Calculated properties

| formula | case | functional | remark | infrared intensity per cell for polarization perpendicular to the surface [km/mol] |
|---|---|---|---|---|
| low-cristobalite SiO2(101) (single-silanol coverage: 4.9 nm⁻²) | band of the C-C stretch of CH bonded to two C and Mg (the lower in wavenumber of 2 such; one mode per cell) at the reacting site after the step O-SiMe3* + MgCp2 → O-Mg(C5H5)* + Si(C5H5)Me3 (earlier: SiMe3(NMe2) binds at O-H and loses NMe2 as HNMe2), lateral cell size 1.6 nm² | PBEsol | not checked against measurements; the product may have lower forms | 0.3 |